DFT results

Crystal	System	Functional	Remark	Highest filled level relative to the polar Pca21 phase's (aligned at the anions) [eV]	Lowest empty level relative to the polar Pca21 phase's (aligned at the anions) [eV]
tetragonal (P42/nmc) ZrO2 with Y on 18.8% of the cation sites and compensating vacancies on 4.69% of the O sites	stress-free, one quasi-random Zr26Y6O61 cell	HSE06 on r2SCAN+rVV10 geometries	not checked against measurements; the polar phase is strongly distorted; a more distorted form of the stress-free polar phase is lower; nearer to cubic than to tetragonal	0.00	0.42
ZrO<sub>2</sub>:La,Y (P21/c monoclinic), La on 6.25% and Y on 6.25% of cation sites, compensating vacancies on 3.12% of O sites	fully relaxed, single Zr<sub>28</sub>La<sub>2</sub>Y<sub>2</sub>O<sub>62</sub> SQS	HSE06 on r2SCAN+rVV10 geometries	not checked against measurements; the polar phase is strongly distorted	-0.12	0.03
non-polar orthorhombic (Pbcn) HfO2 with Y on 6.25% of the cation sites, Sc on 6.25% of the cation sites and compensating vacancies on 3.12% of the O sites	stress-free, one quasi-random Hf28Y2Sc2O62 cell	HSE06 on r2SCAN+rVV10 geometries	not checked against measurements	-0.37	0.01
antipolar orthorhombic (Pbca) Hf0.5Zr0.5O2 with Sc on 12.5% of the cation sites and Nb on 12.5% of the cation sites	stress-free, one quasi-random Hf12Zr12Sc4Nb4O64 cell	HSE06 on r2SCAN+rVV10 geometries	not checked against measurements	-0.09	-0.10
monoclinic (P21/c) HfO2 with La on 3.12% of the cation sites and F on 1.56% of the anion sites	stress-free, one quasi-random Hf31LaO63F cell	HSE06 on r2SCAN+rVV10 geometries	not checked against measurements	0.01	-0.29
Hf<sub>0.25</sub>Zr<sub>0.75</sub>O<sub>2</sub>, orthorhombic Pbca, antipolar, V_O site fraction 1.56%, uncompensated	fully relaxed, single Zr<sub>24</sub>Hf<sub>8</sub>O<sub>63</sub> SQS	HSE06 on r2SCAN+rVV10 geometries	not checked against measurements	-0.05	-0.03
Hf<sub>0.5</sub>Zr<sub>0.5</sub>O<sub>2</sub>:Ti (6.25 cat%) in the monoclinic P21/c phase	fully relaxed, single Hf<sub>15</sub>Zr<sub>15</sub>Ti<sub>2</sub>O<sub>64</sub> SQS	HSE06 on r2SCAN+rVV10 geometries	not checked against measurements	0.03	-0.01
(Ga, Ta):HfO<sub>2</sub>, antipolar orthorhombic Pbca, Ga/(all cations) = 12.5%, Ta/(all cations) = 12.5%	fully relaxed, single Hf<sub>24</sub>Ga<sub>4</sub>Ta<sub>4</sub>O<sub>64</sub> SQS	HSE06 on r2SCAN+rVV10 geometries	not checked against measurements	-0.09	-0.16
Er-substituted Pbca HfO<sub>2</sub> (antipolar orthorhombic), Er/(all cations) = 18.8%, compensating O vacancy site fraction = 4.69%	fully relaxed, single Hf<sub>26</sub>Er<sub>6</sub>O<sub>61</sub> SQS	HSE06 on r2SCAN+rVV10 geometries	not checked against measurements; the polar phase is strongly distorted; a more distorted form of the stress-free antipolar phase is lower; 4f levels left out	-0.14	-0.13
vacancy-compensated antipolar Pbca-ZrO<sub>2</sub> (6.25 cation% La, 3.12 cation% Si, 1.56% of O sites vacant)	fully relaxed, single Zr<sub>29</sub>La<sub>2</sub>SiO<sub>63</sub> SQS	HSE06 on r2SCAN+rVV10 geometries	not checked against measurements	-0.04	-0.04
lanthanum–gadolinium co-doped tetragonal ZrO<sub>2</sub> (P42/nmc), on 3.12% and 3.12% of cation sites respectively, with 1.56% of O sites vacant as compensation	fully relaxed, single Zr<sub>30</sub>LaGdO<sub>63</sub> SQS	HSE06 on r2SCAN+rVV10 geometries	not checked against measurements; 4f levels left out	-0.10	0.66
t-phase (P42/nmc) HfO<sub>2</sub> with Sn dopants on 3.12% of cation sites and non-charge-compensating vacancies on 3.12% of O sites	fully relaxed, single Hf<sub>31</sub>SnO<sub>62</sub> SQS	HSE06 on r2SCAN+rVV10 geometries	not checked against measurements	0.38	0.48
In-substituted Pbca HfO<sub>2</sub> (antipolar orthorhombic), In/(all cations) = 6.25%, compensating O vacancy site fraction = 1.56%	fully relaxed, single Hf<sub>30</sub>In<sub>2</sub>O<sub>63</sub> SQS	HSE06 on r2SCAN+rVV10 geometries	not checked against measurements	-0.11	0.08
gadolinium- and fluorine-doped tetragonal HfO<sub>2</sub> (space group P42/nmc) with Gd on 3.12% of the cation sites and F on 1.56% of the anion sites	fully relaxed, single Hf<sub>31</sub>GdO<sub>63</sub>F SQS	HSE06 on r2SCAN+rVV10 geometries	not checked against measurements; 4f levels left out	-0.11	0.09
Ca-doped m-HfO<sub>2</sub> (P21/c), 6.25 cat% Ca, with 3.12% compensating O vacancies	fully relaxed, single Hf<sub>30</sub>Ca<sub>2</sub>O<sub>62</sub> SQS	HSE06 on r2SCAN+rVV10 geometries	not checked against measurements	0.04	-0.01
La-substituted Pbca Hf<sub>0.5</sub>Zr<sub>0.5</sub>O<sub>2</sub> (antipolar orthorhombic), La/(all cations) = 6.25%, compensating O vacancy site fraction = 1.56%	fully relaxed, single Hf<sub>15</sub>Zr<sub>15</sub>La<sub>2</sub>O<sub>63</sub> SQS	HSE06 on r2SCAN+rVV10 geometries	not checked against measurements	-0.03	0.08
silicon-doped monoclinic HfO<sub>2</sub>, S.G. P21/c, 6.25% cation-site doping, 3.12% of O sites vacant and uncompensated	fully relaxed, single Hf<sub>30</sub>Si<sub>2</sub>O<sub>62</sub> SQS	HSE06 on r2SCAN+rVV10 geometries	not checked against measurements	-1.18	-0.33
Pbcn Hf<sub>0.5</sub>Zr<sub>0.5</sub>O<sub>2</sub> doped with Mo on 12.5% of cation sites, charge-compensated by vacancies on 6.25% of cation sites	fully relaxed, single Zr<sub>14</sub>Hf<sub>12</sub>Mo<sub>4</sub>O<sub>64</sub> SQS	HSE06 on r2SCAN+rVV10 geometries	not checked against measurements	0.05	0.20
vacancy-compensated antipolar Pbca-HfO<sub>2</sub> (6.25 cation% Gd, 3.12 cation% Ti, 1.56% of O sites vacant)	fully relaxed, single Hf<sub>29</sub>Gd<sub>2</sub>TiO<sub>63</sub> SQS	HSE06 on r2SCAN+rVV10 geometries	not checked against measurements; 4f levels left out	-0.14	0.42
(In, Ta):Hf<sub>0.5</sub>Zr<sub>0.5</sub>O<sub>2</sub>, antipolar orthorhombic Pbca, In/(all cations) = 6.25%, Ta/(all cations) = 6.25%	fully relaxed, single Hf<sub>14</sub>Zr<sub>14</sub>In<sub>2</sub>Ta<sub>2</sub>O<sub>64</sub> SQS	HSE06 on r2SCAN+rVV10 geometries	not checked against measurements	-0.11	-0.11
m-phase ZrO<sub>2</sub> (P21/c) containing yttrium at 12.5% and niobium at 12.5% of all cations	fully relaxed, single Zr<sub>24</sub>Y<sub>4</sub>Nb<sub>4</sub>O<sub>64</sub> SQS	HSE06 on r2SCAN+rVV10 geometries	not checked against measurements	-0.02	-0.22
monoclinic (P21/c) Hf0.5Zr0.5O2 with Y on 12.5% of the cation sites, Ti on 6.25% of the cation sites and compensating vacancies on 3.12% of the O sites	stress-free, one quasi-random Hf13Zr13Y4Ti2O62 cell	HSE06 on r2SCAN+rVV10 geometries	not checked against measurements	-0.01	0.00
non-polar orthorhombic (Pbcn) HfO2 with In on 3.12% of the cation sites and Nb on 3.12% of the cation sites	stress-free, one quasi-random Hf30InNbO64 cell	HSE06 on r2SCAN+rVV10 geometries	not checked against measurements	-0.35	0.21
charge-compensated Al-doped HfO<sub>2</sub>, space group Pbcn (No. 60), 12.5% cation-site doping, 3.12% of O sites vacant	fully relaxed, single Hf<sub>28</sub>Al<sub>4</sub>O<sub>62</sub> SQS	HSE06 on r2SCAN+rVV10 geometries	not checked against measurements; a more distorted form of the stress-free polar phase is lower	-0.26	-0.18